Computed values

Task: estimate the r2SCAN on HSE06 geometries result for the Zr_i defect in diamond cubic Si (Fd-3m) (charge 0, spin 1, about C3v symmetry, nucleus: Si with 4 Si at 2.35 to 2.36 Å, 5.96 Å from the atom with the most spin, mean of 6 alike) (remark: the ground state is unsure; not fully relaxed; the isotropic part lacks core polarization).
Answer: isotropic part of the ²⁹Si hyperfine tensor -6.41 MHz and ²⁹Si dipolar hyperfine coupling T (A∥ = a_iso + 2T) -0.45 MHz

Q: What does HSE give for B on Si's site in 3C-SiC (F-43m) (3C polytype, charge 0, spin 1/2, about C3v symmetry, nucleus: Si with 4 C at 1.89 Å, 4.65 Å from the atom with the most spin, mean of 3 alike) (remark: the isotropic part lacks core polarization)?
A: The isotropic part of the ²⁹Si hyperfine tensor is -2.16 MHz and the ²⁹Si dipolar hyperfine coupling T (A∥ = a_iso + 2T) is -1.03 MHz.

Task: estimate the HSE result for the O_i defect in beta-Si3N4 (P63/m) (charge -1, spin 1/2, about Cs symmetry, nucleus: Si with 1 O at 1.76 Å and 4 N at 1.77 to 1.92 Å, 1.76 Å from the atom with the most spin) (remark: this charge is never the stable one; the isotropic part lacks core polarization).
Answer: isotropic part of the ²⁹Si hyperfine tensor 28.5 MHz and ²⁹Si dipolar hyperfine coupling T (A∥ = a_iso + 2T) -0.51 MHz